HSE gives Se substituting for S (site 4 of 4) in MnSb2S4 (P-1) (1 in 16) (remark: not the ground state) a computed largest spacing between adjacent energy levels near the Fermi level of 1.572 eV, a computed gap between the highest occupied and lowest unoccupied levels of 1.572 eV, a total magnetic moment per cell of 20 Bohr magnetons and a maximum local spin moment of 4.483 Bohr magnetons. As measured, undoped MnSb2S4 (phase not stated) has a band gap of 1.0 eV (600 to 750 K, thermal gap, electrical conductivity). LDA predicts that Sb replacing Si (site 5 of 5) in triclinic CaSi2O5 (1 out of 8) has a total magnetic moment per cell of 1 Bohr magnetons and a maximum local spin moment of 0.208 Bohr magnetons. GGA-PBEsol gives Ge substituting for Si (site 2 of 2) in BaSi2 (R-3m) (1 in 16) a substitutional energy of -0.10 eV. MACE-MPA-0 (machine-learned potential) predicts that neutral B at an interstitial site in La2Au3Al4Si2 (#65) (relative to the pure elements, supercell of 33 atoms) has a formation energy of 1.42 eV. HSE predicts that Al3GaSe4TeS (#6) has an enthalpy of formation of -0.88 eV per atom. r2SCAN+rVV10 gives Ta2TiVFe2 (#12) a volume per atom of 14.0 Å^3/atom. HSE gives a neutral vanadium vacancy defect in VMoF6 (#148) (simulation box of 32 atoms) an average outward displacement of the defect's nearest neighbors of 0.256 angstrom and a largest host-atom relaxation distance of 0.260 angstrom. HSE predicts that Cl replacing C in anti-CdI2-type Ta2C (25% Cl substitution) has a density of states within about 0.4 eV of the Fermi energy of 0.383 states/eV per atom. GGA-PBEsol gives the (100) face of SrPdSi3 (#107) (slab thickness = 8.5 Å) (remark: doubtful) a density of states within about 0.2 eV of the Fermi energy of 0.360 states/eV per atom. r²SCAN predicts that Bi replacing Si in A15 Nb3Si (12.5% Bi substitution) has a unit-cell parameter a of 5.135 angstrom, an average bond length at the dopant site (12 nearest neighbors) of 2.973 angstrom and a lattice volume change on a per-atom basis of 2.177 %. HSE predicts that rock-salt TiC (Fm-3m) has a density of states within about 0.4 eV of the Fermi energy of 0.088 states/eV per atom. rigid-ion Morse (force field) gives BaSrSnO4 (#36) (remark: doubtful) a G_VRH of 52.15 GPa, an isotropic Young's modulus in the Voigt–Reuss–Hill (VRH) scheme of 134.1 GPa, a maximum zone-centre phonon frequency ω_max of the modelled cell of 835.3 cm⁻¹, a mixing enthalpy with respect to Cmce Sr2SnO4 and Cmce Ba2SnO4 of 8.949 meV per atom, a ν_VRH of 0.286 and a polycrystalline longitudinal sound velocity of 5.318 km/s. GGA-PBEsol gives the (10-10) face of SrAu3 (#166) (slab thickness = 12.1 Å) a surface energy σ of 0.87 J m⁻². HSE predicts that the (11-20) face of ScAl2Si2 (#164) (slab thickness = 10.3 Å) has a computed band gap of 0.00 eV. GGA-PBEsol predicts that Pt substituting for Co in LaCoIr (Imma) (25% Pt) has a density of states within about 0.4 eV of the Fermi energy of 0.968 states/eV per atom. WC gives a (101) film of VCr4Al (about 8 Å thick, with W for the outermost Cr) a work function of 3.61 eV. GGA-PBEsol gives PbTa2V2O11 (#166) a photon energy at which the absorption coefficient reaches 10 μm⁻¹ of 3.239 eV, a R(589 nm) of 18.71 %, a n at 589 nm of 2.525, an optical extinction coefficient at a wavelength of 589 nm of 0.000, a n at 193 nm of 1.832 and an optical extinction coefficient at a wavelength of 193 nm of 1.469. HSE12 gives the (100) face of MgGaAs (#5) (slab thickness = 11.1 Å) (remark: doubtful) a computed smallest valence-to-conduction band gap at the same k-point of 0.593 eV. r2SCAN+rVV10 predicts that the (110) face of Y5Ru4Ni (#123) (slab thickness = 7.1 Å) has a work function of 3.89 eV. r²SCAN predicts that a neutral Ni-on-Co antisite (next to 7 Co and 5 Ni) in Co4Ni3 (P63/m) (28-atom cell) has an average outward displacement of the defect's nearest neighbors of 0.000 angstrom and a largest host-atom relaxation distance of 0.020 angstrom. r2SCAN+SOC predicts that the (11-20) face of PdCu2Sn2 (#187) (slab thickness = 4.4 Å) has a surface energy σ of 0.71 J m⁻². GGA-PBEsol predicts that the (311) face of L12 Pd3Cu (slab thickness = 11.5 Å) has a surface energy σ of 1.97 J m⁻². HSE gives the (010) face of Ca5MnP4 (#8) (slab thickness = 6.1 Å) (remark: not the ground state) an electron affinity of 3.02 eV. r²SCAN gives the (010) face of ZrPtGe (#62) (slab thickness = 4.0 Å) a work function of 4.43 eV. r²SCAN gives Ag replacing Au in Pd2NiAu (#123) (12.5% Ag substitution) a unit-cell parameter a of 2.816 angstrom, a length of lattice vector c of 7.363 angstrom, an average bond length at the dopant site (12 nearest neighbors) of 2.843 angstrom and a lattice volume change on a per-atom basis of 0.071 %. HSE gives a slab model of the (110) surface of Y5Te (thickness ~13 Å, Sc replacing the outermost Y atoms) a density of states within about 0.2 eV of the Fermi energy of 0.994 states/eV per atom. r2SCAN+rVV10 gives BaPdO3 (#186) an enthalpy of formation of -1.71 eV per atom. HSE predicts that Ga3Al2P4Sb (Imm2) has a computed smallest valence-to-conduction band gap at the same k-point of 1.511 eV. HISS predicts that the (101) face of Ca3Al2O6 (#139) (slab thickness = 3.6 Å) has an electron affinity of 1.72 eV. GGA-PBEsol gives the (100) face of KCaAs (#129) (slab thickness = 12.7 Å) a surface energy σ of 0.52 J m⁻². HSE12s predicts that the (10-10) face of LaVN2 (#152) (slab thickness = 16.0 Å) has a magnetization M of 0.29 μB/atom. r²SCAN predicts that the (110) face of Ag3Cu2 (#99) (slab thickness = 8.1 Å) has an average nearest-neighbor distance of 2.628 angstrom, a slab thickness d between the centres of the outermost atoms of 6.222 angstrom and a closest atom–atom distance of 2.400 angstrom.